DFT results

AuCu3-type LuGa3 / PBEsol + Boltzmann transport (remark: the same calculation in r2SCAN missed its lab check) / electron mean free path at 295 K, as ρλ over the phonon-limited resistivity 7.78 nm / current-weighted electron mean free path at 295 K 8.59 nm
rutile-type iridium dioxide / r2SCAN + SOC + Boltzmann transport (remark: the same calculation in r2SCAN missed its lab check) / electron mean free path at 295 K, as ρλ over the phonon-limited resistivity (along a) 11.7 nm / electron mean free path at 295 K, as ρλ over the phonon-limited resistivity (along c) 9.83 nm / current-weighted electron mean free path at 295 K (along a) 13.4 nm / current-weighted electron mean free path at 295 K (along c) 10.4 nm
YRh2Si2 (yttrium rhodium silicide) (I4/mmm) / r2SCAN + SOC + Boltzmann transport (remark: the same calculation in r2SCAN missed its lab check) / electron mean free path at 295 K, as ρλ over the phonon-limited resistivity (along a) 7.40 nm / electron mean free path at 295 K, as ρλ over the phonon-limited resistivity (along c) 9.34 nm / current-weighted electron mean free path at 295 K (along a) 9.27 nm / current-weighted electron mean free path at 295 K (along c) 10.1 nm
V3PN (Cmcm) / r2SCAN + Boltzmann transport (remark: this method missed its lab check; the mean free path is too short for Boltzmann transport to be reliable) / electron mean free path at 295 K, as ρλ over the phonon-limited resistivity (along a) 1.65 nm / electron mean free path at 295 K, as ρλ over the phonon-limited resistivity (along b) 1.90 nm / electron mean free path at 295 K, as ρλ over the phonon-limited resistivity (along c) 1.94 nm / current-weighted electron mean free path at 295 K (along a) 2.02 nm / current-weighted electron mean free path at 295 K (along b) 2.10 nm / current-weighted electron mean free path at 295 K (along c) 2.16 nm
CaF2-type PtGa2 / PBEsol + Boltzmann transport (remark: the same calculation in r2SCAN missed its lab check) / electron mean free path at 295 K, as ρλ over the phonon-limited resistivity 7.39 nm / current-weighted electron mean free path at 295 K 7.89 nm
Heusler Pd2ScAl (Fm-3m) / RPBE + Boltzmann transport (remark: the same calculation in r2SCAN missed its lab check; the phonons aren't converged; the lattice has imaginary phonons at 295 K in one or more functionals) / electron mean free path at 295 K, as ρλ over the phonon-limited resistivity 4.57 nm / current-weighted electron mean free path at 295 K 5.20 nm
Li2RhAl intermetallic (F-43m) / RPBE + Boltzmann transport (remark: the same calculation in r2SCAN missed its lab check) / electron mean free path at 295 K, as ρλ over the phonon-limited resistivity 13.1 nm / current-weighted electron mean free path at 295 K 13.6 nm
NbPd2 (Immm) / r2SCAN + Boltzmann transport (remark: this method missed its lab check) / electron mean free path at 295 K, as ρλ over the phonon-limited resistivity (along a) 6.17 nm / electron mean free path at 295 K, as ρλ over the phonon-limited resistivity (along b) 7.67 nm / electron mean free path at 295 K, as ρλ over the phonon-limited resistivity (along c) 7.52 nm / current-weighted electron mean free path at 295 K (along a) 7.69 nm / current-weighted electron mean free path at 295 K (along b) 8.15 nm / current-weighted electron mean free path at 295 K (along c) 8.59 nm
Cu2Sb (P4/nmm) / RPBE + Boltzmann transport (remark: the same calculation in r2SCAN missed its lab check) / electron mean free path at 295 K, as ρλ over the phonon-limited resistivity (along a) 9.56 nm / electron mean free path at 295 K, as ρλ over the phonon-limited resistivity (along c) 9.57 nm / current-weighted electron mean free path at 295 K (along a) 10.1 nm / current-weighted electron mean free path at 295 K (along c) 10.1 nm
BaAg5 (P6/mmm) / r2SCAN + Boltzmann transport (remark: this method missed its lab check) / electron mean free path at 295 K, as ρλ over the phonon-limited resistivity (along a) 5.48 nm / electron mean free path at 295 K, as ρλ over the phonon-limited resistivity (along c) 7.16 nm / current-weighted electron mean free path at 295 K (along a) 6.90 nm / current-weighted electron mean free path at 295 K (along c) 7.90 nm
LiPd2Sn intermetallic (Fm-3m) / r2SCAN + SOC + Boltzmann transport (remark: the same calculation in r2SCAN missed its lab check; the phonons aren't converged; the lattice has imaginary phonons at 295 K in one or more functionals) / electron mean free path at 295 K, as ρλ over the phonon-limited resistivity 8.93 nm / current-weighted electron mean free path at 295 K 11.3 nm
titanium silicocarbide (P63/mmc) / r2SCAN + Boltzmann transport (remark: this method missed its lab check) / electron mean free path at 295 K, as ρλ over the phonon-limited resistivity (along a) 8.81 nm / electron mean free path at 295 K, as ρλ over the phonon-limited resistivity (along c) 6.16 nm / current-weighted electron mean free path at 295 K (along a) 10.1 nm / current-weighted electron mean free path at 295 K (along c) 7.02 nm
Heusler ScCu2In (Fm-3m) / PBEsol + Boltzmann transport (remark: the same calculation in r2SCAN missed its lab check) / electron mean free path at 295 K, as ρλ over the phonon-limited resistivity 9.38 nm / current-weighted electron mean free path at 295 K 10.1 nm
Cu3Au-type PdCu3 / r2SCAN + SOC + Boltzmann transport (remark: the same calculation in r2SCAN missed its lab check) / electron mean free path at 295 K, as ρλ over the phonon-limited resistivity 29.5 nm / current-weighted electron mean free path at 295 K 32.4 nm
Heusler MgNi2In / RPBE + Boltzmann transport (remark: the same calculation in r2SCAN missed its lab check) / electron mean free path at 295 K, as ρλ over the phonon-limited resistivity 11.1 nm / current-weighted electron mean free path at 295 K 14.4 nm
D022 TaNi3 / RPBE + Boltzmann transport (remark: the same calculation in r2SCAN missed its lab check) / electron mean free path at 295 K, as ρλ over the phonon-limited resistivity (along a) 13.7 nm / electron mean free path at 295 K, as ρλ over the phonon-limited resistivity (along c) 12.0 nm / current-weighted electron mean free path at 295 K (along a) 14.2 nm / current-weighted electron mean free path at 295 K (along c) 13.3 nm